Simulation summary

## Fe2Mg (space group P6_3/mmc)
DFT-PBEsol results
remark: without LO-TO splitting
top optical phonon: 327 cm⁻¹

## InPd4Sc2Y (space group R-3m), point defect Hf_{Y}, 1 of 4 replaced
AM05 results
density of states within about 0.4 eV of the Fermi level: 0.579 states/eV per atom

## PtRh2 (space group P-3m1), point defect Al_{Pt}, 1 of 9 replaced
r2SCAN+SOC results
density of states within about 0.4 eV of the Fermi level: 1.298 states/eV per atom

## Mo3WS6Se2 (space group Imm2), neutral point defect Va_{Se}, supercell size: 24 atoms
HSEsol results
calculated widest gap near the Fermi level: 0.897 eV
calculated gap between filled and empty levels: 0.897 eV

## Nb2Ti3Ge3 (space group P6_3/mcm), substitutional vanadium on the Ti site, 1 of 12 replaced
DFT-PBEsol results
remark: doubtful
net spin moment of the cell: 0.816 μB

## Al7AuSr2 (space group P4mm), point defect Ni_{Al} (site 1 of 5), 1 of 28 replaced
DFT-r2SCAN results
lattice constant a: 4.329 Å
lattice constant c: 11.45 Å
mean distance from the doped site to its 5 nearest neighbours: 2.491 Å
change in volume per atom: -1.092 %

## Al8Ga2V (space group P-1), (001) slab, 13.9 Å thick layer
DFT-PBEsol results
work function: 4.34 eV

## Al7Co2Fe2 (space group C2/m), point defect Pt_{Fe}, 1 of 6 replaced
DFT-PBEsol results
lattice constant a: 6.147 Å
lattice constant b: 7.423 Å
lattice constant c: 6.476 Å
mean distance from the doped site to its 11 nearest neighbours: 2.608 Å
change in volume per atom: 1.581 %